Simulation summary

## Ba2YInAg2S2Se4 (space group C2/m)
r2SCAN meta-GGA results
mean electron effective mass: 0.25 m_e

## tetragonal TaVSi (tantalum vanadium silicide) (space group P4/nmm), (100)-oriented surface, 5.3 Å film
DFT (PBEsol) results
work function: 4.5 eV

## L12 Pt3Sn (space group Pm-3m)
r²SCAN+rVV10 results
density of states within about 0.4 eV of the Fermi level: 0.316 states/eV per atom

## tetragonal ZrTiFe2Ir2Al2 (space group P-4m2), zinc replacing iron (ZnFe), 1 in 8
PET-OMat-S (machine-learned potential) results
substitution energy: 0.5 eV

## RaPo3 (space group P4/mbm), Bi substituting for Po (6-fold site), 1 in 24
r²SCAN+D3(BJ) results
remark: doubtful: a missing or small moment may come from starting with too little spin, or none
theoretical widest gap near the Fermi level: 0.622 eV

## Sc8As3Se4 (space group C2/m), Sn substituting for As (site 2 of 2), 1 in 6
r2SCAN meta-GGA results
lattice constant a: 10.89 Å
lattice constant b: 10.90 Å
lattice constant c: 7.695 Å
mean distance from the doped site to its 6 nearest neighbours: 2.801 Å
change in volume per atom: 1.917 %

## orthorhombic Sc2CoP (scandium cobalt phosphide) (space group Amm2)
DFT (PBEsol) results
elastic Debye temperature: 482.0 K

## orthorhombic Hf2CrN3 (hafnium chromium nitride) (space group Immm), (001)-oriented surface, 18.4 Å film
HSEsol results
density of states within about 0.2 eV of the Fermi level: 0.182 states/eV per atom
spin polarisation near the Fermi level: 11.31 %
largest spin moment on one atom: 2.903 μB

## rhombohedral Ge6C (space group R3m), neutral missing germanium atom (VGe) (site 4 of 12), 42-atom cell, C-rich
DFT (PBEsol) results
formation energy: 1.7 eV

## TaSe2 (tantalum selenide), neutral antisite tantalum on the selenium sublattice (TaSe) in a sheet, 36-atom cell
DFT (PBEsol) results
remark: doubtful
work function: 5.4 eV

## MgZn5O6 (space group C2/m), neutral Mg-on-Zn antisite (site 1 of 3), 36-atom cell, from the pure elements
DFT (PBEsol) results
formation energy: -2.9 eV

## orthorhombic Hf4NiPtSi6 (hafnium nickel platinum silicide) (space group Fmm2)
HSE06 hybrid DFT results
density of states within about 0.4 eV of the Fermi level: 0.204 states/eV per atom

## tetragonal intermetallic Zr2CrZn (110) surface (space group P4/mmm), 4.6 Å film
BEEF-vdW results
density of states within about 0.2 eV of the Fermi level: 1.085 states/eV per atom
spin polarisation near the Fermi level: -19.34 %
largest spin moment on one atom: 2.459 μB

## Mg2CdHgSe4 (space group I-42m), Te substituting for Se, 1 in 16
DFT (PBEsol) results
substitution energy: 0.6 eV

## hexagonal Mn3Fe2Si3 (manganese iron silicide) (space group P63/mcm), bismuth replacing silicon (BiSi), 16.7% Bi
PBEsol+DMFT results
largest lasting moment of a d shell in the paramagnet: 3.382 μB
largest instantaneous moment of a d shell: 3.567 μB

## monoclinic K3SiTe3 (space group C2/m), neutral missing tellurium atom (VTe) (7-fold site), 28-atom cell, from the pure elements
HSE06 hybrid DFT results
formation energy: 2.2 eV